{"compound": "IrBa3O7", "space_group": "#127", "method": "PBEsol", "magnetic moment per atom [μB per atom]": 0.1}
{"compound": "double perovskite NiMnIn2O6", "method": "vdW-DF2", "magnetic moment per atom [μB per atom]": 0.5}
{"compound": "MgCaS2", "system": "thin (001)-oriented layer, thickness: approx. 8 Å, indexing: ordered cell, substitution: Mn for outermost Mg", "method": "HSE06", "magnetic moment per atom [μB per atom]": 0.8}
{"compound": "Sn2CoFe", "space_group": "#123", "method": "LDA", "magnetic moment per atom [μB per atom]": 0.3}
{"compound": "CoRh", "space_group": "#141", "method": "r²SCAN", "magnetic moment per atom [μB per atom]": 1.5}
{"compound": "NiCoLa2O6(11-20) surface", "space_group": "#148", "system": "5.4 Å thin film", "method": "r²SCAN", "magnetic moment per atom [μB per atom]": 0.4}
{"compound": "CuO2Br(11-20) surface", "space_group": "#166", "system": "6.3 Å thin film", "method": "HISS", "magnetic moment per atom [μB per atom]": 0.2}
{"compound": "Ni5CoRh4", "space_group": "#12", "method": "LDA", "magnetic moment per atom [μB per atom]": 0.5}